Calculated properties

Be2 N3 P1 in Cmc2₁, Al at the Be position, in the growth that favours it most; r2SCAN with HSE06 band edges; formation energy with Fermi level at valence band top (charge +1): -2.26 eV